Simulation summary

vitreous SiO2, one Xe atom, at one cell's bottleneck, in a ring of 7 Si and 7 O atoms, centred 2.07 Å from the nearest atom of the undisturbed glass, closest contact Xe to O 2.79 Å, at the transition state by r2SCAN+rVV10 (remark: a learned potential made the glass) -> atoms-in-molecules (AIM) charge on xenon 0.06 e, displacement of the most displaced atom of the amorphous host 0.73 Å, strain energy E_strain of the host glass 1.19 eV